Computed values

AuCuIn(001) (I4/mmm, No. 139), 6.8 Å film by HSE06 -> average DOS within approximately ±0.2 eV of the Fermi level 0.388 states/eV per atom
AuNb3 (Pm-3n, No. 223) by HSE06 -> average DOS within approximately ±0.4 eV of the Fermi level 1.040 states/eV per atom